DFT results

Calculations on Nb–N bond breaking by OH⁻(aq) in the NbO(OH)2-NHNbO(OH)2 cluster model of an oxidized Nb nitride surface (3 additional explicit water molecules, 1 M etchant, hydrolysis) with r2SCAN-D4/SMD//B3LYP-D4 (remark: this method missed its lab check; the metal has fewer neighbors than in many solids, so may react far more easily than its film; the metal may hold too few waters; ωB97M-V's barriers on metals are below measured ones; forms with a further bridge, which can be much lower, were left out) yield a ΔG‡(25 °C, largest rise from reactants or any earlier minimum) of 48.8 kJ/mol and a per-bond log10 TST rate (rate in s⁻¹) for 1 M etchant at T = 25 °C of 4.2.
Calculations on the aqueous cleavage of the Sn-O bond of Sn(OH)3-OIn(OH)2(H2O) (a cluster model of an oxide of In, Ga, Zn or Sn, such as IGZO or ITO) by H2O2 (keeping its O-O bond) (3 additional explicit waters, etchant concentration 1 mol/L, via initial coordination of the entering group to the metal) with r2SCAN-D4/SMD//B3LYP-D4 (remark: this method missed its lab check; the metal has fewer neighbors than in many solids, so may react far more easily than its film; the metal may hold too few waters; ωB97M-V's barriers on metals are below measured ones; forms with a further bridge, which can be much lower, were left out) yield a ΔG‡(25 °C, largest rise from reactants or any earlier minimum) of 43.2 kJ/mol and a per-bond log10 TST rate (rate in s⁻¹) for 1 M etchant at T = 25 °C of 5.2.